Simulation summary

ωB97M-V//ωB97X-D3(BJ) predicts that the gas-phase ion-pair process e⁻ + Sn(SH)3 → Sn(SH)2⁺ + SH⁻ + e⁻ (remark: not checked against measurements) has an Eth (thermochemical, 0 K) of 7.80 eV.
RPBE//rev-vdW-DF2 predicts that the reaction CH2CCH* → CHCCH* + H* on Rh(211) has a reaction barrier measured from the adsorbed reactant of 0.58 eV.
transition-state theory on optB88-vdW//r²SCAN+rVV10 gives (2,4-dimethylpentadienyl)(ethylcyclopentadienyl)ruthenium adsorbed on a full inhibitor layer of (dimethylamino)trimethylsilane (bound by SiMe3(NMe2) → SiC5H14N* + ½ H2; 1.9 per nm²), less one molecule per cell, on bare Ru(0001) slab (supercell area 1.57 nm², p_gas = 10 Pa) (remark: not checked against measurements; with estimated vibrations) a log10 of the fractional coverage of physisorbed or chemisorbed intact molecules in equilibrium with the gas at 250 °C, not counting reactions of -3.1.
ωB97M-V//ωB97X-D3(BJ) gives rearranged TaH2Cl3⁺ → TaHCl3 + H⁺ (gas phase) (remark: not checked against measurements) an E_diss at 0 K of 7.49 eV.
HISS predicts that a substitutional nitrogen impurity (N_O) in amorphous In-Ga-Zn-O of composition In:Ga:Zn = 1:2:1 (on a threefold O site with Ga neighbors at 1.82, 1.85 and 2.09 Å in the pristine host, Fermi energy at the conduction band edge, with respect to ½N2 and ½O2) (remark: a learned potential made the glass; not checked against measurements, and a related check on crystals missed; a single hole may be bound too weakly; one site in one model; includes a lasting rearrangement of the glass) has a ΔEf (charge 0) of 4.44 eV.
r²SCAN+rVV10 predicts that Mo(100) slab, initially bare, with N surface coverage of 1.3 atoms per square nanometre (cell area 0.79 nm²) (remark: r2SCAN+rVV10's magnetism here may be an artefact) has a mean net atomic charge (Bader) before modification, surface Mo that gains 1 added N neighbours of -0.07 e, a mean net atomic charge (Bader) after modification, surface Mo with 1 added N neighbours of 0.25 e, a mean Mo–Mo back-bond length before modification, for back bonds that stay intact, surface Mo bonded to 1 of the added N of 2.709 Å and an average backbond length to Mo after the modification for surface Mo bound to 1 of the added N (intact backbonds only) of 2.763 Å.
PBE0-D3(BJ) predicts that the gas-phase reaction MoF2Cl3 → MoFCl3 + F has a length of the Mo-F bond to the dissociating ligand before dissociation of 1.803 Å, a total Wiberg-Mayer bond index to the leaving ligand of 0.88, a relaxed bond stiffness (inverse compliance) of the bond being cleaved of 462 N/m, a q_Bader(leaving ligand) in the reactant of -0.56 e and a vertical bond dissociation energy, electronic energy only of 463 kJ/mol.
PBEsol ΔSCF on r²SCAN+rVV10 geometries gives a surface Hf atom (bonded to 6 O, and to Cl of the adsorbate; 1.9 Å below the adsorbate-free surface's top heavy atom) beside intact adsorbed HCl on hydroxylated monoclinic HfO2(-111) surface (2.3 terminal OH/nm², 2.3 bridging OH/nm²) (adsorbate coverage of 0.76 per nm²) (remark: its lab check passed, but had no case like this; at best metastable, as a reacted form is lower; less sure for a transition metal in a compound) a hafnium 4f7/2 core-electron binding energy shift (ΔCEBE) from the same level in the substrate of 0.21 eV.
r²SCAN predicts that CoSi2 (Fm-3m) (CaF2-type, under uniaxial tensile stress along [111]) (remark: the structure may change to another form before the highest stress) has a minimum eigenvalue of the acoustic tensor at 17.5% tensile strain of 31.3 GPa and a minimum eigenvalue of the acoustic tensor at 22.5% tensile strain of 31.1 GPa.
r²SCAN+rVV10 predicts that La substituting for Hf at a (011)-oriented head-to-tail 90° domain wall in ferroelectric orthorhombic HfO2 (Pca21) (twin by axis permutation (a,c,b), exchanging b and c, net defect charge -1, position (0, 0, 0) in the nonpolar prototype cell, A_wall = 74 Å² per defect) (remark: not checked against measurements; the periodic cell distorts the wall's potential step; uncorrected for its images' field, which can attract the wall) has an abs(E_domain 1 − E_domain 2) of the defect of 0.000 eV.
ωB97M-V//ωB97X-D3(BJ) predicts that the gas-phase dissociative electron attachment e⁻ + AlMe(OEt) → Al(OEt) + CH3⁻ (remark: not checked against measurements) has an Eth (thermochemical, 0 K) of 1.19 eV.
r²SCAN+rVV10 gives a vanadium-for-tungsten substitution paired with an adjacent hydrogen adatom in free-standing 2H-phase monolayer WS2 (remark: the same atoms are lower as another defect; not checked against measurements) a complex binding energy (neutral defects, > 0 is attractive) of 1.64 eV.
LAK on r²SCAN geometries gives an H atom (neighbours Zn at 1.81 Å (which has 4 O); nearest O at 1.86 and 2.51 Å) with the most spin in its sphere at interstitial H (charge 0; as H on metal; nearest metals Zn at 1.8 Å, Zn at 2.3 Å, Zn at 2.3 Å, Ga at 2.3 Å and Ga at 2.5 Å) in amorphous In-Ga-Zn oxide (In:Ga:Zn = 4:1:1) (remark: a learned potential made the glass; the structure isn't a minimum in HSE06; this form is never the stable one in HSE06) a s contribution to the local spin moment in the PAW sphere of 0.237 electrons.
ωB97M-V/SMD//B3LYP-D4 with 12 explicit outer waters gives the complexation reaction [In(C2H8N2)(H2O)4]³⁺ + C2H8N2 = [In(C2H8N2)2(H2O)2]³⁺ + 2 H2O in water (ligand, in any protonation state: ethylenediamine) (remark: this method missed its lab check; the method's mean absolute error on like measurements is 1.8 log units; a structure keeps a stray imaginary mode) a log K for binding at 25 °C of 11.0 and a ΔrG° at 25 °C of -63.0 kJ/mol.
PBE0-D3(BJ)//ωB97X-D3(BJ) predicts that gas-phase RuO(OH)2 fragmentation yielding RuO(OH) and OH (remark: not checked against measurements; a ground state's spin is unsure) has a bond dissociation energy (BDE) at 0 K of 3.50 eV.
LAK on r²SCAN geometries gives SnO2 (P42/mnm) with Si on 6.25% of the Sn sites (1.7×10²¹ cm⁻³) (periodic array of neutral dopants, at the undoped r2SCAN lattice, no spin-orbit coupling) (remark: not checked against measurements) a conduction band velocity normalized to the undoped band's at the level one electron per dopant would reach (corrected for the dopant array's band folding) of 0.99, a spectral weight of the unfolded conduction band at the level corresponding to one electron per dopant of 97 %, a fraction of conduction-band weight on silicon at the level one electron per dopant would fill to of 1.3 % and a pre-doping CB weight on the replaced atom at EF for 1 e⁻ per dopant of 3.4 %.
r²SCAN ΔSCF on r²SCAN+rVV10 geometries gives an S atom (bonded to H and C, and to Si of the surface) of intact adsorbed BuSH on clean Si(100)-p(2×2) with buckled dimers (adsorbate coverage of 0.85 per nm²) (remark: not checked against measurements) a core-level S 2p3/2 binding-energy shift (relative to S bonded to H and C in gaseous BuSH) of 0.34 eV, an initial-state part of the S 2p3/2 shift (relative to S bonded to H and C in gaseous BuSH) of 2.96 eV and a final-state (screening) part of the S 2p3/2 shift (relative to S bonded to H and C in gaseous BuSH) of -2.62 eV.
r²SCAN ΔSCF on HSE06 geometries gives a Si atom (bonded to 3 O at 1.62 Å and 1 Si at 2.41 Å; 1.3 Å from the defect's centre; 3.1 Å into the amorphous SiO2 from the interface) at an O vacancy (charge 0; 2.1 Å into the amorphous SiO2 from the interface) in a stack of orthorhombic Hf0.5Zr0.5O2(100) on amorphous SiO2 (remark: atoms' shifts narrowly missed their lab check; one small model of the interface; the alloy is an ordered stand-in; the frozen core made Si's shifts 12% too large in test molecules) a XPS binding-energy shift of Si 2p from the same atom's defect-free value of -0.59 eV.
HSE06 on r²SCAN geometries predicts that the three-layer twin on (111) in BeSe (F-43m) (for the pair of bounding faces) (remark: not checked against measurements) has a planar fault energy of 33.2 mJ/m².
PBE0-D3(BJ) predicts that the gas-phase reaction ZnCl(NEtMe) → ZnCl + NEtMe has a length of the Zn-N bond to the dissociating ligand before dissociation of 1.793 Å, a total Wiberg-Mayer bond index to the leaving ligand of 0.54, a relaxed bond stiffness (inverse compliance) of the bond being cleaved of 364 N/m, a q_Bader(leaving ligand) in the reactant of -0.49 e and a vertical bond dissociation energy, electronic energy only of 280 kJ/mol.
RPBE//rev-vdW-DF2 gives CH3N(C)CH2CNCH3/Ni(111) (remark: the same calculation in rev-vdW-DF2 missed its lab check) an E_form (ref. CH4(g), NH3(g), H2(g)) of 7.61 eV.
optB88-vdW//rev-vdW-DF2 predicts that ZrCl4 adsorbed on Si-terminated ZrSi2(021) (axes c < a < b) (remark: the same calculation in rev-vdW-DF2 missed its lab check on binding energies) has a ΔG_ads (harmonic approximation, 200 °C, 10 Pa) of -0.23 eV, a ΔG_ads (harmonic approximation, 300 °C, 10 Pa) of 0.04 eV and a ΔG_ads (harmonic approximation, 400 °C, 10 Pa) of 0.31 eV.
BEEF-vdW on rescaled rev-vdW-DF2 geometries gives Cu-substituted IrSi(011) (Si-terminated, one Si → Cu, site depth 4.5 Å) (lattice constants ordered b < a < c) (remark: the same calculation in rev-vdW-DF2 missed its lab check on pure metals) a ΔE_sub (Cu from Cu(s), Si to Si(s)) of 2.51 eV.
r²SCAN+rVV10 gives single Nb atom on free-standing monolayer 1H-WS2 with a V_WS3 vacancy complex (one W and three neighbouring S, cut from the upper face) (adsorption site on approach from below) a Bader charge on the Nb atom of 1.29 e, a Hirshfeld spin population of Nb, N↑ − N↓ of 0.03 μ_B, a spin moment of the whole cell (N↑ − N↓) of 1 μ_B, a shortest Nb-S distance of 2.38 Å and a shortest Nb-W distance of 3.02 Å.
r²SCAN+rVV10 predicts that the band of the Si-H stretch of SiH bonded to three C (4 modes per cell) at the reacting site before the step Si-H* + SiMe3(NMe2) → Si-SiMe3* + HNMe2 on (0001) face of 4H-SiC with each surface silicon capped by a single hydrogen atom (simulation cell of 1.0 nm²) has a harmonic vibrational frequency of the band's lowest mode of 2175 cm^-1 and a highest harmonic frequency in the band of 2187 cm^-1.
PBEsol on HSE06 geometries predicts that a vacancy of Si in HfSiO4 (I41/amd) (charge 0, spin 1, about C1 symmetry, nucleus: Hf with 8 O at 2.01 to 2.39 Å, 3.32 Å from the atom with the most spin) (remark: a lower, rearranged state exists; the state is in doubt; the isotropic part lacks core polarization) has an isotropic hyperfine coupling constant of ¹⁷⁷Hf of 6.85 MHz and an axial part (A∥ − A_iso)/2 of the ¹⁷⁷Hf hyperfine tensor of 1.69 MHz.
PBEsol (partly with r²SCAN force constants) + T-matrix and Boltzmann transport gives the point defect Y_B in c-BAs (neutral, off-site Y, vacancy–interstitial-like, defect concentration 1×10²⁰ cm⁻³) (remark: the same calculation in r2SCAN missed its lab check; from a small supercell, whose images affect the defect strongly) a lattice thermal conductivity κL at 300 K in the mass-only approximation for defect scattering of 190 W/(m·K) and a lattice thermal conductivity κL at 300 K including only the force-constant perturbation of the defect of 105 W/(m·K).
ωB97M-V//r²SCAN+rVV10 gives the reaction Zr(acac)2* + Hacac(g) → Zr(acac)3* + H* (on O) at a top Zr atom (originally bonded to 6 O) on m-ZrO2(-111), clean surface (cell area 1.33 nm²) (remark: not checked against measurements; a state may be metastable; crowded by its periodic images; the last uptake includes an O atom's return to its site) a reaction energy of the ligand uptake step of -0.46 eV.
rev-vdW-DF2 predicts that CH3CH(CH2)NC(CH3)NCH(CH3)CH3 adsorbed on Al-terminated θ-CuAl2(001) has a net Bader charge of the adsorbate of -1.68 e, a ΔWF on adsorption, 1.83 nm² per adsorbate of -0.61 eV and an ω_max of the adsorbate (harmonic) of 3144 cm^-1.
PBE0-D3(BJ)//ωB97X-D3(BJ) predicts that the product complex for the gas-phase ligand-exchange reaction TiCl4 + Al(C2H5)3 → Ti(C2H5)Cl3 + Al(C2H5)2Cl (in the singlet electronic state) (remark: not checked against measurements) has an enthalpy relative to the separated reactants at 298 K of -101.2 kJ/mol.
HSE06-D3(BJ)//r²SCAN+rVV10 predicts that the reaction O-H* + HfCl4 → O-HfCl3* + HCl at a full inhibitor layer of 3-hexyne (bound by hexyne + H* → C6H11*; 2.7 per nm²) on amorphous TiO2 with 4.1 OH per nm² (1.46 nm² cell) (remark: not checked against measurements; a higher saddle may lie on the way; an unconfirmed saddle; one patch of a glass that a learned potential made) has an energy of the transition state with respect to the separated reactants of -1.22 eV, an Ea from the adsorbed state of 0.89 eV and a shift of the transition-state energy by the inhibitor, inhibited less uninhibited surface, each at its best site of 0.45 eV.
PBE0-D3(BJ)//ωB97X-D3(BJ) predicts that the gas-phase dissociative ionization e⁻ + GaMe3(NH3) → GaMe2(NH3)⁺ + CH3 + 2 e⁻ (remark: not checked against measurements) has an Eth (thermochemical, 0 K) of 8.13 eV.